Simulation summary

Q: What does harmonic transition-state theory on optB88-vdW//rev-vdW-DF2 give for MoOCl(ads) → MoCl(ads) + O(ads) on the Mo(321) surface (remark: the same calculation in rev-vdW-DF2 missed its lab check on barriers)?
A: The log10 of the forward rate coefficient in s⁻¹ at 200 °C is 6.3, the log10 of the forward rate coefficient in s⁻¹ at 300 °C is 7.5, the log10 of the forward rate coefficient in s⁻¹ at 400 °C is 8.3 and the log10 k$_b$ (s⁻¹ per site, unit coverages) at 300 °C is 6.4.

Q: What does harmonic transition-state theory on r²SCAN+rVV10//rev-vdW-DF2 give for the reaction Ru(Cp)* + O* → Ru(cyclo[CCHCHCHCH])* + OH* on Ru(10-11) (remark: the same calculation in rev-vdW-DF2 missed its lab check on barriers)?
A: The lg(k$_f$/s⁻¹) at 200 °C, site-normalised, unit coverages is -3.1, the lg(k$_f$/s⁻¹) at 300 °C, site-normalised, unit coverages is -0.4, the lg(k$_f$/s⁻¹) at 400 °C, site-normalised, unit coverages is 1.5 and the log10 k$_b$ (s⁻¹ per site, unit coverages) at 300 °C is 2.8.